According to HSE03, TiNiGa (P-62m) has a calculated band gap of 0.00 eV.